Simulation summary

gas-phase ion-pair formation e⁻ + BCl3(NCMe) → BCl3⁻ + MeCN⁺ + e⁻, NCMe: acetonitrile / ωB97M-V//ωB97X-D3(BJ) (remark: not checked against measurements) / thermodynamic threshold energy at 0 K: 11.77 eV
pristine Cu(100), ordered monolayer of the carboxylic acid C7H6O2 (R-COOH → RCOO* + ½ H2, R = phenyl), coverage 5.26 molecules nm⁻², 2 per surface cell / BEEF-vdW on rev-vdW-DF2 geometries (remark: this kind of calculation missed its lab check; such changes were mostly too negative) / work function shift ΔΦ on coating: -1.12 eV